Simulation summary

Formula; Space group; Functional; net magnetic moment μ [μB/atom]
malayaite (SnCaSiO₅); -; r²SCAN; 0.0
SrSiS₃; P2₁2₁2₁; r2SCAN+rVV10; 0.0